- L12 Al3Sc [Pm-3m]: DFT (PBEsol) (remark: not checked against measurements) electron-phonon interaction constant lambda 0.193, transport lambda from the Eliashberg transport spectral function, 2∫α²_trF(ω)/ω dω 0.199, Allen-Dynes logarithmic average phonon frequency 29.2 meV
- amorphous mixed oxide of indium, gallium and zinc in the atomic proportions 1:1:2, In atom (neighbours O at 2.06, 2.13, 2.16, 2.32 and 2.34 Å; nearest metal Zn at 2.98 Å; 2.13 Å from the defect) at an O vacancy (charge +1; the missing O was bonded to 2 In, 1 Ga and 1 Zn; nearest metals Ga at 1.9 Å, In at 2.1 Å, Zn at 2.5 Å, In at 2.7 Å and Ga at 3.0 Å): HSE06 on r2SCAN geometries (remark: a learned potential made the glass; this form is never the stable one in HSE06) atomic s spin population ρs in the PAW sphere 0.031 electrons, p-orbital spin population in the atom's PAW sphere 0.024 electrons, spin-up minus spin-down d occupation in the atom's PAW sphere 0.007 electrons
- polar orthorhombic (Pca21) ZrO2 with La on 6.25% of the cation sites and compensating vacancies on 1.56% of the O sites, with the dopants filling adjacent cation planes in turn, normal to the polar phase's b axis, unstrained Zr30La2O63 supercell: r2SCAN meta-GGA (remark: not checked against measurements) one third of the trace of the optical dielectric tensor 4.98
- adsorbate-free TiN(100), ordered monolayer of the carboxylic acid C11H5F17O2 (R-COOH → RCOO* + ½ H2, R = 1H,1H,2H,2H-perfluorodecyl), packing density 2.8 molecules/nm², 1 per supercell: r2SCAN+rVV10 on rev-vdW-DF2 geometries (remark: not checked against measurements) SAM formation energy per molecule vs the unfunctionalized surface and gas-phase precursor (negative if exothermic) -3.21 eV, WF of the uncoated surface 2.80 eV